Simulation summary

At the PBEsol level, Hf2Ti3Fe (R-3m) shows a formation enthalpy of -0.14 eV atom⁻¹.